Zr$_2$S$_3$Se (space group Pmn2$_1$, #31) by rVV10 → heat of formation -1.60 eV atom⁻¹
ordered Sn0.5Ge0.5Se0.125S0.125Te0.75 (space group Pm) by PET-OMat-S (machine-learned potential) → heat of formation -0.22 eV atom⁻¹
Ba$_2$Sr$_2$P$_2$O (space group I4/mmm, #139) by r2SCAN+D4 → heat of formation -1.81 eV atom⁻¹
Cu$_5$Al (space group P$\bar{6}$2m, #189) by vdW-DF3-opt2 (remark: doubtful: it includes the strain energy of another functional's geometry) → heat of formation -0.13 eV atom⁻¹